Relaxed structures from a DFT study of the reaction O-H* + HfCp(NMe2)3 → O-Hf(C5H5)(NMe2)2* + HNMe2 (first ligand exchange) on amorphous HfO2 with 6.7 OH per nm²

They can include metastable forms, forms that only their symmetry keeps from distorting, and reference structures, such as a clean host or a free molecule. Many lattices were held, and may come from another functional. Learned potentials proposed many of the starting structures, and made any amorphous part.

A slab (9 C, 30 H, 29 Hf, 2 N and 63 O atoms), relaxed in r2SCAN+rVV10 with the first 49 atoms held:
133
Lattice="11.0452 0 0 -0.3012 10.8186 0 0 0 30" pbc="T T F"
H 3.936 6.808 6
O 4.147 7.473 6.655
H 0.503 1.544 7.021
H 2.618 3.776 7.005
O 1.034 0.885 7.479
O 1.971 3.436 7.627
H 6.892 8.544 7.691
O 1.544 9.102 7.87
O 9.528 8.735 8.066
Hf 3.057 7.979 8.209
H 4.377 10.627 8.22
O 2.018 6.307 8.3
O 4.565 9.685 8.312
O 6.901 8.257 8.61
Hf -0.088 9.996 8.559
O 10.165 4.413 8.75
Hf 2.333 1.742 8.914
O 4.261 1.958 8.916
Hf 1.026 4.792 8.981
H 6.879 6.044 8.958
O 9.872 0.572 9.287
O 6.962 5.309 9.578
O 7.571 2.533 9.751
Hf 8.725 8.243 9.782
O 1.72 0.124 9.932
Hf 5.617 9.168 10.042
O 1.548 3.061 10.13
Hf 8.717 4.309 10.109
O 3.958 7.954 10.117
Hf 5.618 2.347 10.356
O 9.403 6.454 10.389
O 10.53 9.066 10.431
O 5.564 0.263 10.567
Hf 8.797 1.012 10.78
O 7.66 9.826 10.836
O 0.983 5.385 10.872
O 5.046 4.194 10.951
O 6.887 7.56 10.973
O 9.74 2.813 11.216
Hf 6.206 5.764 11.69
O 1.466 8.172 11.661
Hf 0.733 10.249 11.7
Hf -0.152 6.857 11.828
Hf 0.517 3.438 11.92
O 7.726 4.499 11.956
O 4.279 2.079 12.061
O 6.846 1.814 12.203
Hf 3.387 7.977 12.179
O 5.192 9.052 12.168
O 9.974 0.169 12.255
O 0.994 1.48 12.337
O 4.177 6.116 12.331
Hf 5.175 0.303 12.628
O 10.281 5.034 12.574
O 2.795 10.175 12.556
Hf 4.026 4 12.765
O 9.402 8.113 12.786
Hf 7.372 8.654 12.769
O 2.084 3.893 13.151
O 6.771 6.851 13.5
O 6.704 10.445 13.481
Hf 7.485 3.148 13.604
O 5.775 4.255 13.597
O 0.454 9.916 13.724
O 0.405 6.865 13.881
Hf 10.793 1.068 13.978
O 8.864 1.739 14.247
O -0.069 3.156 14.205
O 3.036 8.119 14.252
O 4.446 0.139 14.524
Hf 10.206 5.15 14.555
Hf 10.153 8.616 14.723
Hf 2.255 10.093 14.741
O 8.27 4.7 14.817
H 5.786 4.906 14.884
O 7.927 8.757 14.899
O 3.188 5.207 15.002
Hf 7.911 0.151 15.124
O 1.571 1.229 15.068
O 6.569 1.88 15.079
Hf 1.852 3.334 15.141
O 3.889 2.862 15.247
Hf 1.903 6.803 15.34
O 9.624 10.531 15.382
Hf 7.429 6.704 15.517
O 9.487 6.852 15.518
O 0.732 5.051 15.804
O 5.85 5.329 15.818
O 0.979 8.619 15.839
Hf 4.926 1.349 16.064
H 5.192 7.814 16.501
O 3.115 10.693 16.697
O 6.23 10.717 16.681
Hf 4.169 4.678 16.777
O 6.103 7.804 16.829
H 6.092 9.768 16.891
O 2.941 6.499 17.131
O 2.344 3.589 17.225
H 9.583 4.946 17.396
H 2.488 10.813 17.419
O 5.047 2.824 17.568
H 1.661 4.154 17.606
H 7.977 4.209 17.61
N 7.997 6.31 17.745
H 9.906 7.263 17.83
C 8.636 5.011 17.957
H 3.057 6.926 17.984
H 8.525 8.36 17.988
C 8.897 7.36 18.253
H 4.152 9.216 18.337
H 5.569 2.937 18.368
O 4.918 5.485 18.449
H 8.867 4.844 19.016
Hf 6.202 6.775 18.991
H 6.637 10.008 18.96
C 4.718 8.902 19.207
H 9.005 7.314 19.351
C 6.034 9.313 19.526
H 5.665 3.896 19.985
H 7.382 3.412 20.177
C 4.282 8.016 20.22
H 3.324 7.514 20.271
C 6.584 4.086 20.543
N 6.937 5.488 20.455
C 6.409 8.679 20.732
C 5.328 7.872 21.158
H 7.346 8.819 21.252
H 8.823 5.205 21.39
C 7.895 5.796 21.493
H 8.186 6.848 21.481
H 6.393 3.796 21.589
H 5.312 7.242 22.035
H 7.494 5.571 22.498

A slab (9 C, 30 H, 29 Hf, 2 N and 63 O atoms), relaxed in r2SCAN+rVV10 with the first 49 atoms held:
133
Lattice="11.0452 0 0 -0.3012 10.8186 0 0 0 30" pbc="T T F"
H 3.936 6.808 6
O 4.147 7.473 6.655
H 0.503 1.544 7.021
H 2.618 3.776 7.005
O 1.034 0.885 7.479
O 1.971 3.436 7.627
H 6.892 8.544 7.691
O 1.544 9.102 7.87
O 9.528 8.735 8.066
Hf 3.057 7.979 8.209
H 4.377 10.627 8.22
O 2.018 6.307 8.3
O 4.565 9.685 8.312
O 6.901 8.257 8.61
Hf -0.088 9.996 8.559
O 10.165 4.413 8.75
Hf 2.333 1.742 8.914
O 4.261 1.958 8.916
Hf 1.026 4.792 8.981
H 6.879 6.044 8.958
O 9.872 0.572 9.287
O 6.962 5.309 9.578
O 7.571 2.533 9.751
Hf 8.725 8.243 9.782
O 1.72 0.124 9.932
Hf 5.617 9.168 10.042
O 1.548 3.061 10.13
Hf 8.717 4.309 10.109
O 3.958 7.954 10.117
Hf 5.618 2.347 10.356
O 9.403 6.454 10.389
O 10.53 9.066 10.431
O 5.564 0.263 10.567
Hf 8.797 1.012 10.78
O 7.66 9.826 10.836
O 0.983 5.385 10.872
O 5.046 4.194 10.951
O 6.887 7.56 10.973
O 9.74 2.813 11.216
Hf 6.206 5.764 11.69
O 1.466 8.172 11.661
Hf 0.733 10.249 11.7
Hf -0.152 6.857 11.828
Hf 0.517 3.438 11.92
O 7.726 4.499 11.956
O 4.279 2.079 12.061
O 6.846 1.814 12.203
Hf 3.387 7.977 12.179
O 5.192 9.052 12.168
O 9.973 0.169 12.255
O 0.994 1.48 12.337
O 4.177 6.116 12.33
Hf 5.173 0.303 12.628
O 10.279 5.034 12.573
O 2.795 10.175 12.555
Hf 4.027 4 12.768
O 9.401 8.114 12.786
Hf 7.371 8.655 12.77
O 2.084 3.893 13.147
O 6.77 6.852 13.501
O 6.703 10.446 13.483
Hf 7.486 3.147 13.605
O 5.778 4.255 13.596
O 0.453 9.916 13.723
O 0.407 6.864 13.878
Hf 10.791 1.068 13.977
O 8.863 1.738 14.247
O -0.068 3.155 14.203
O 3.038 8.118 14.251
O 4.446 0.133 14.526
Hf 10.206 5.15 14.553
Hf 10.152 8.616 14.723
Hf 2.253 10.09 14.741
O 8.271 4.698 14.823
H 5.792 4.897 14.89
O 7.925 8.757 14.902
O 3.192 5.204 14.997
Hf 7.909 0.15 15.128
O 1.571 1.227 15.066
O 6.57 1.882 15.089
Hf 1.854 3.33 15.136
O 3.895 2.859 15.237
Hf 1.907 6.799 15.336
O 9.623 10.531 15.382
Hf 7.427 6.702 15.518
O 9.486 6.853 15.51
O 0.735 5.052 15.797
O 5.858 5.315 15.825
O 0.98 8.616 15.838
Hf 4.922 1.342 16.062
H 5.168 7.778 16.49
O 3.108 10.687 16.697
O 6.223 10.703 16.68
Hf 4.168 4.668 16.779
O 6.079 7.795 16.818
H 6.075 9.75 16.869
O 2.947 6.491 17.128
O 2.329 3.593 17.22
H 9.792 5.282 17.433
H 2.478 10.816 17.414
O 4.979 2.786 17.591
H 1.644 4.173 17.576
H 8.313 4.308 17.602
N 8.019 6.391 17.753
H 9.801 7.566 17.819
C 8.835 5.195 17.97
H 3.062 6.917 17.982
H 8.302 8.494 17.982
C 8.79 7.546 18.248
H 4.07 9.137 18.294
O 4.929 5.447 18.445
H 5.283 2.866 18.5
H 9.065 5.057 19.034
Hf 6.191 6.773 18.99
H 6.51 9.981 19.004
H 6.778 3.886 19.173
C 4.613 8.823 19.178
H 8.911 7.512 19.347
C 5.909 9.264 19.545
C 6.977 4.108 20.222
H 3.22 7.391 20.183
C 4.165 7.92 20.169
H 7.934 3.624 20.477
N 7.012 5.541 20.455
H 6.197 3.621 20.837
C 6.261 8.622 20.751
C 5.185 7.781 21.132
H 7.186 8.767 21.292
C 7.527 5.767 21.786
H 8.541 5.348 21.901
H 7.587 6.828 22.028
H 5.153 7.139 22
H 6.902 5.281 22.557

A slab (9 C, 30 H, 29 Hf, 2 N and 63 O atoms), relaxed in r2SCAN+rVV10 with the first 49 atoms held:
133
Lattice="11.0452 0 0 -0.3012 10.8186 0 0 0 30" pbc="T T F"
H 3.936 6.808 6
O 4.147 7.473 6.655
H 0.503 1.544 7.021
H 2.618 3.776 7.005
O 1.034 0.885 7.479
O 1.971 3.436 7.627
H 6.892 8.544 7.691
O 1.544 9.102 7.87
O 9.528 8.735 8.066
Hf 3.057 7.979 8.209
H 4.377 10.627 8.22
O 2.018 6.307 8.3
O 4.565 9.685 8.312
O 6.901 8.257 8.61
Hf -0.088 9.996 8.559
O 10.165 4.413 8.75
Hf 2.333 1.742 8.914
O 4.261 1.958 8.916
Hf 1.026 4.792 8.981
H 6.879 6.044 8.958
O 9.872 0.572 9.287
O 6.962 5.309 9.578
O 7.571 2.533 9.751
Hf 8.725 8.243 9.782
O 1.72 0.124 9.932
Hf 5.617 9.168 10.042
O 1.548 3.061 10.13
Hf 8.717 4.309 10.109
O 3.958 7.954 10.117
Hf 5.618 2.347 10.356
O 9.403 6.454 10.389
O 10.53 9.066 10.431
O 5.564 0.263 10.567
Hf 8.797 1.012 10.78
O 7.66 9.826 10.836
O 0.983 5.385 10.872
O 5.046 4.194 10.951
O 6.887 7.56 10.973
O 9.74 2.813 11.216
Hf 6.206 5.764 11.69
O 1.466 8.172 11.661
Hf 0.733 10.249 11.7
Hf -0.152 6.857 11.828
Hf 0.517 3.438 11.92
O 7.726 4.499 11.956
O 4.279 2.079 12.061
O 6.846 1.814 12.203
Hf 3.387 7.977 12.179
O 5.192 9.052 12.168
O 9.965 0.166 12.261
O 0.986 1.482 12.344
O 4.171 6.115 12.334
O 2.79 10.182 12.547
Hf 5.159 0.301 12.628
O 10.293 5.037 12.602
Hf 7.383 8.7 12.742
Hf 4.026 3.989 12.793
O 9.415 8.095 12.795
O 2.077 3.901 13.154
O 6.731 6.897 13.462
O 6.7 10.467 13.477
Hf 7.483 3.137 13.593
O 5.796 4.28 13.59
O 0.448 9.911 13.727
O 0.401 6.85 13.925
Hf 10.8 1.067 13.986
O 8.877 1.743 14.25
O 3.028 8.128 14.242
O -0.046 3.171 14.251
O 4.451 0.116 14.523
Hf 10.222 5.146 14.589
Hf 10.151 8.606 14.749
O 8.283 4.708 14.797
O 7.941 8.773 14.837
Hf 2.253 10.102 14.753
H 5.784 4.891 14.91
O 3.159 5.213 15.013
Hf 7.918 0.144 15.134
O 1.581 1.222 15.076
O 6.579 1.875 15.065
O 3.92 2.844 15.117
Hf 1.897 3.313 15.173
Hf 7.417 6.696 15.373
Hf 1.933 6.844 15.356
O 9.633 10.531 15.39
O 9.461 6.84 15.589
O 5.858 5.338 15.829
O 0.703 5.093 15.942
O 0.997 8.65 15.852
Hf 4.929 1.357 16.039
H 9.654 2.846 16.256
O 3.124 10.716 16.698
O 6.234 10.736 16.686
Hf 4.165 4.7 16.811
O 6.729 7.592 17.016
H 6.131 9.823 17.012
O 2.976 6.501 17.138
O 2.361 3.665 17.172
C 9.852 3.057 17.299
O 5.06 2.828 17.525
H 2.536 10.779 17.457
H 6.194 7.058 17.628
H 8.511 4.785 17.693
H 0.272 1.475 17.859
H 3.097 7.041 17.922
H 10.133 8.202 18.046
C 9.247 4.082 18.058
C 10.708 2.321 18.153
Hf 0.759 4.629 18.161
H 9.296 6.662 18.187
H 5.637 3.003 18.276
O 5.037 5.432 18.478
C 10.07 7.274 18.64
H 1.489 8.361 18.581
N 0.311 6.596 18.691
H 3.244 2.891 19.16
H 4.54 5.579 19.288
C 1.263 7.528 19.271
C 9.714 3.977 19.39
C 10.611 2.882 19.451
H 2.189 7.023 19.564
H 9.737 7.566 19.65
N 2.006 4.456 19.838
C 2.914 3.352 20.089
H 9.439 4.622 20.213
H 0.854 7.984 20.188
H 0.087 2.535 20.332
H 2.434 2.57 20.708
H 3.806 3.676 20.651
H 0.804 5.741 21.01
C 1.549 4.953 21.126
H 1.093 4.147 21.732
H 2.385 5.351 21.725

A slab (9 C, 30 H, 29 Hf, 2 N and 63 O atoms), relaxed in r2SCAN+rVV10 with the first 49 atoms held:
133
Lattice="11.0452 0 0 -0.3012 10.8186 0 0 0 30" pbc="T T F"
H 3.936 6.808 6
O 4.146 7.474 6.655
H 0.503 1.544 7.021
H 2.618 3.776 7.006
O 1.034 0.885 7.479
O 1.971 3.436 7.627
H 6.892 8.544 7.691
O 1.544 9.102 7.87
O 9.528 8.735 8.066
Hf 3.057 7.979 8.209
H 4.377 10.627 8.22
O 2.018 6.307 8.3
O 4.565 9.685 8.312
O 6.901 8.256 8.61
Hf -0.088 9.996 8.558
O 10.165 4.413 8.75
Hf 2.333 1.742 8.914
O 4.261 1.958 8.916
Hf 1.026 4.792 8.981
H 6.879 6.044 8.958
O 9.872 0.572 9.287
O 6.962 5.309 9.578
O 7.57 2.533 9.751
Hf 8.725 8.243 9.782
O 1.72 0.124 9.932
Hf 5.617 9.168 10.042
O 1.548 3.061 10.13
Hf 8.717 4.309 10.109
O 3.958 7.954 10.117
Hf 5.618 2.347 10.356
O 9.403 6.454 10.39
O 10.53 9.066 10.431
O 5.564 0.263 10.567
Hf 8.797 1.012 10.78
O 7.66 9.826 10.836
O 0.983 5.385 10.872
O 5.046 4.194 10.951
O 6.887 7.56 10.973
O 9.74 2.813 11.216
Hf 6.206 5.764 11.69
O 1.466 8.172 11.661
Hf 0.732 10.249 11.7
Hf -0.152 6.857 11.828
Hf 0.517 3.438 11.92
O 7.726 4.499 11.956
O 4.279 2.08 12.061
O 6.846 1.814 12.203
Hf 3.387 7.977 12.179
O 5.192 9.052 12.168
O 9.962 0.157 12.261
O 0.983 1.474 12.339
O 4.176 6.113 12.33
Hf 5.149 0.3 12.64
O 10.298 5.039 12.595
O 2.799 10.176 12.552
Hf 7.387 8.701 12.737
Hf 4.033 3.997 12.787
O 9.416 8.09 12.795
O 2.085 3.879 13.143
O 6.744 6.891 13.461
O 6.693 10.461 13.48
Hf 7.49 3.131 13.596
O 5.794 4.273 13.61
O 0.461 9.906 13.732
O 0.404 6.868 13.916
Hf 10.792 1.057 13.986
O -0.07 3.155 14.217
O 3.033 8.116 14.242
O 8.869 1.732 14.251
O 4.437 0.173 14.531
Hf 10.239 5.157 14.582
O 8.287 4.715 14.793
Hf 10.174 8.6 14.751
O 7.951 8.766 14.83
Hf 2.274 10.1 14.754
H 5.823 4.919 14.897
O 3.208 5.194 14.972
Hf 7.916 0.139 15.131
O 1.57 1.223 15.068
O 6.586 1.88 15.093
Hf 1.854 3.311 15.132
O 3.901 2.866 15.2
Hf 7.447 6.711 15.363
Hf 1.945 6.801 15.361
O 9.632 10.521 15.39
O 9.483 6.843 15.619
O 0.769 5.048 15.814
O 5.892 5.359 15.833
O 1.012 8.609 15.861
Hf 4.955 1.367 16.126
Hf 4.208 4.586 16.699
O 3.121 10.715 16.705
O 6.246 10.704 16.692
H 7.939 3.374 16.774
O 6.714 7.654 16.988
H 6.151 9.778 16.988
O 3.04 6.429 17.149
O 2.365 3.563 17.212
H 2.496 10.808 17.432
O 5.101 2.862 17.506
H 1.683 4.137 17.584
H 6.143 7.125 17.558
C 8.12 3.398 17.84
H 3.089 6.978 17.935
H 8.021 5.587 18.301
H 8.268 1.244 18.392
C 8.148 4.567 18.644
O 5.048 5.146 18.555
C 8.289 2.284 18.692
H 3.811 0.493 19.333
Hf 6.086 3.322 19.339
H 4.615 5.632 19.262
H 5.645 10.202 19.649
H 3.637 2.215 19.715
C 4.152 1.292 20.015
N 5.594 1.44 19.974
C 8.427 2.762 20.021
C 8.35 4.173 19.988
C 6.235 0.201 20.332
H 7.321 0.291 20.297
H 6.012 6.19 20.573
H 8.402 4.831 20.844
H 8.552 2.159 20.909
H 3.789 1.033 21.023
N 5.456 4.218 21.13
C 5.62 5.628 21.428
H 5.655 10.699 21.35
H 4.676 6.106 21.75
H 5.102 2.446 22.203
H 6.335 5.786 22.255
C 5.186 3.519 22.37
H 4.25 3.87 22.84
H 5.987 3.681 23.114

A slab (9 C, 30 H, 29 Hf, 2 N and 63 O atoms), relaxed in r2SCAN+rVV10 with the first 49 atoms held:
133
Lattice="11.0452 0 0 -0.3012 10.8186 0 0 0 30" pbc="T T F"
H 3.936 6.808 6
O 4.147 7.473 6.655
H 0.503 1.544 7.021
H 2.618 3.776 7.005
O 1.034 0.885 7.479
O 1.971 3.436 7.627
H 6.892 8.544 7.691
O 1.544 9.102 7.87
O 9.528 8.735 8.066
Hf 3.057 7.979 8.209
H 4.377 10.627 8.22
O 2.018 6.307 8.3
O 4.565 9.685 8.312
O 6.901 8.257 8.61
Hf -0.088 9.996 8.559
O 10.165 4.413 8.75
Hf 2.333 1.742 8.914
O 4.261 1.958 8.916
Hf 1.026 4.792 8.981
H 6.879 6.044 8.958
O 9.872 0.572 9.287
O 6.962 5.309 9.578
O 7.571 2.533 9.751
Hf 8.725 8.243 9.782
O 1.72 0.124 9.932
Hf 5.617 9.168 10.042
O 1.548 3.061 10.13
Hf 8.717 4.309 10.109
O 3.958 7.954 10.117
Hf 5.618 2.347 10.356
O 9.403 6.454 10.389
O 10.53 9.066 10.431
O 5.564 0.263 10.567
Hf 8.797 1.012 10.78
O 7.66 9.826 10.836
O 0.983 5.385 10.872
O 5.046 4.194 10.951
O 6.887 7.56 10.973
O 9.74 2.813 11.216
Hf 6.206 5.764 11.69
O 1.466 8.172 11.661
Hf 0.733 10.249 11.7
Hf -0.152 6.857 11.828
Hf 0.517 3.438 11.92
O 7.726 4.499 11.956
O 4.279 2.079 12.061
O 6.846 1.814 12.203
Hf 3.387 7.977 12.179
O 5.192 9.052 12.168
O 9.968 0.161 12.259
O 0.987 1.478 12.343
O 4.177 6.117 12.331
O 2.798 10.179 12.55
Hf 5.147 0.299 12.637
O 10.296 5.041 12.594
Hf 7.384 8.689 12.746
Hf 4.028 3.992 12.792
O 9.414 8.097 12.812
O 2.077 3.899 13.137
O 6.761 6.881 13.455
O 6.698 10.457 13.483
Hf 7.489 3.136 13.591
O 5.803 4.29 13.579
O 0.461 9.912 13.735
O 0.413 6.869 13.916
Hf 10.794 1.06 13.986
O 8.868 1.734 14.249
O -0.069 3.158 14.218
O 3.028 8.127 14.249
O 4.441 0.169 14.528
Hf 10.256 5.159 14.581
O 8.297 4.721 14.807
H 5.763 5.009 14.804
Hf 10.18 8.605 14.756
Hf 2.275 10.105 14.756
O 7.918 8.745 14.878
O 3.202 5.222 14.959
Hf 7.903 0.152 15.13
O 1.568 1.229 15.073
O 6.585 1.895 15.089
O 3.908 2.886 15.114
Hf 1.862 3.32 15.125
Hf 7.481 6.671 15.371
Hf 1.947 6.808 15.376
O 9.615 10.519 15.385
O 9.511 6.842 15.626
O 5.841 5.441 15.741
O 0.773 5.05 15.819
O 1.002 8.622 15.864
Hf 4.929 1.406 16.102
Hf 4.222 4.641 16.695
O 3.132 10.732 16.698
O 6.225 10.761 16.701
H 8.142 3.473 16.916
H 6.001 9.897 17.069
O 2.39 3.567 17.188
O 3.041 6.431 17.164
O 6.927 7.304 17.231
H 2.84 0 17.452
O 5.029 2.892 17.483
H 1.701 4.123 17.575
H 7.519 7.908 17.691
C 8.214 3.438 17.996
H 3.139 6.908 17.992
H 5.827 6.003 18.28
H 8.272 1.257 18.438
O 5.261 5.219 18.417
H 8.102 5.592 18.552
C 8.274 2.277 18.797
C 8.178 4.559 18.864
Hf 6.025 3.308 19.295
H 3.754 0.25 19.386
H 3.524 2.009 19.51
H 5.562 10.091 19.614
N 5.517 1.349 19.797
C 4.082 1.161 19.919
H 7.271 0.227 20.111
C 6.189 0.146 20.211
C 8.279 2.679 20.159
C 8.231 4.091 20.197
H 4.445 5.922 20.405
H 3.771 1.038 20.97
H 8.307 2.024 21.019
N 5.099 4.017 21.011
H 8.205 4.701 21.09
C 4.577 5.335 21.313
H 5.668 10.71 21.265
H 3.601 5.26 21.822
H 5.241 5.896 21.994
H 5.609 2.275 22.085
C 5.218 3.279 22.257
H 4.242 3.186 22.763
H 5.892 3.79 22.968
